When BaAl2Si2 [No. 62] is calculated with r2SCAN, the colour CIELAB (L*) is 78, the colour CIELAB (a*) is -1, the colour CIELAB (b*) is -2 and the colour CIELAB (C*) is 2.
We ran r2SCAN on FeNi2RhN [No. 123] and found that its unscreened plasma energy of free electrons is 4.47 eV, its least unscreened plasma energy over polarisations is 4.32 eV, its plasmonic quality −ε1/ε2 at 633 nm is 0.10, its sunlight absorbed by an opaque piece is 42 %, its daylight through a 10 nm film is 27 % and its width of hyperbolic range is 0.00 eV.